First-principles data

At the r2SCAN meta-GGA level, tungsten [Im-3m, #229] ([100] tensile test at a constant confining pressure of 4 GPa, other stresses relaxed, stress and strain measured from the hydrostatically compressed state) shows a distance between the W-W neighbours that the load stretches most (at 12.5% tensile strain) of 3.549 Å, a distance between the W-W neighbours that the load stretches most (at 15% tensile strain) of 3.627 Å, a distance between the W-W neighbours that the load stretches most (at 17.5% tensile strain) of 3.706 Å and a distance between the W-W neighbours that the load stretches most (at 20% tensile strain) of 3.785 Å.